DFT results

## amorphous Si₃N₄ with surface densities of 4.3 NH₂ and 4.3 NH per nm², reaction [C5H9O2]* + HfCp(NMe2)3 → NMe2* + [C5H9O2]Hf(C5H5)(NMe2)2 (HfCp(NMe2)3 = (cyclopentadienyl)tris(dimethylamido)hafnium) at a full inhibitor layer of pivalic acid (bound by tBuCOOH + NH2* → C5H9O2* + NH3; 3.4 per nm²), less one molecule per cell,, surface cell area 1.16 nm², p = 10 Pa
transition-state theory on ωB97M-V//r2SCAN+rVV10 results
remark: not checked against measurements; from a constrained structure, not a true saddle; its edge-sharing tetrahedra may be unusually reactive; one patch of a glass that a learned potential made; the final products' energy is unknown; the slab has a lower form; with estimated vibrations
log10 of the net rate per site in s⁻¹, ignoring competing reactions (150 °C): -43.9
log10 of the net rate per site in s⁻¹, ignoring competing reactions (250 °C): -36.4
log10 of the net rate per site in s⁻¹, ignoring competing reactions (350 °C): -31.2